Calculated properties

| compound | symmetry | system | theory | electron affinity [eV] |
|---|---|---|---|---|
| diamond cubic Si | Fd-3m | (001) surface, 16.3 Å film, hydrogen-capped | PW91 | 4.00 |